DFT results

Crystal; Space group; Method; Result
MgNbCo2; Fm-3m; r2SCAN meta-GGA; "density 7.00 g/cm³; energy above the convex hull of competing phases 13 meV atom⁻¹; energy of cohesion 4.45 eV per atom; total density of states (TDOS) at E_F 0.35 per eV per atom"
Li2Mo3Se4; R-3; r2SCAN meta-GGA; calculated band-gap energy 1.48 eV
trigonal LiZnGaF6; P-31c, trigonal; r2SCAN+U; density 4.61 g/cm³
orthorhombic Li3AuO2; Ibam, orthorhombic; r2SCAN meta-GGA; volume 10.5 Å³/atom